SOGGA predicts that Ti8NiIrCo2 in I4/mmm (remark: doubtful: it includes the strain energy of another functional's geometry) has an energy of mixing ΔE_mix (reference states: Ti₄IrCo and Ti₄NiCo, both in space group P4/mmm) of -5.856 meV/atom.